Task: estimate the PBE+D3(BJ) result for orthorhombic InOBr [No. 59] (uniaxial strain ∥ [010]: +3%).
Answer: lowest optical phonon at the zone centre (negative if imaginary) 50.31 cm⁻¹, mean electronic relative permittivity 4.200 and long-wavelength refractive index (mean over directions) 2.049

Task: estimate the rVV10 result for orthorhombic Cd2SSe [No. 31] (in the unit cell of Sn2SSe).
Answer: lowest optical phonon at the zone centre (negative if imaginary) 13.30 cm⁻¹

Q: What does MACE-MPA-0 (machine-learned potential) give for orthorhombic CuSb4 [No. 68]?
A: The lowest optical phonon at the zone centre (negative if imaginary) is 24.26 cm⁻¹.

Q: What does PBEsol give for rhombohedral Ge3SiO8 [No. 148] (-1.2% (0001) biaxial strain)?
A: The lowest optical phonon at the zone centre (negative if imaginary) is 175.6 cm⁻¹, the mean electronic relative permittivity is 5.020 and the long-wavelength refractive index (mean over directions) is 2.240.

Task: estimate the LDA result for a two-dimensional structure of HfSSe.
Answer: lowest optical phonon at the zone centre (negative if imaginary) 109.7 cm⁻¹

Q: What does PET-OMat-S (machine-learned potential) give for trigonal InGaAlSb3 [No. 156] (+0.5% (0001) biaxial strain)?
A: The lowest optical phonon at the zone centre (negative if imaginary) is 33.41 cm⁻¹.

Task: estimate the PBEsol result for cubic SrB6 [No. 221].
Answer: lowest optical phonon at the zone centre (negative if imaginary) 158.5 cm⁻¹

Q: What does PBEsol give for TiSi [Cmmm] (+0.5% biaxial strain in the (010) plane)?
A: The lowest optical phonon at the zone centre (negative if imaginary) is 151.5 cm⁻¹.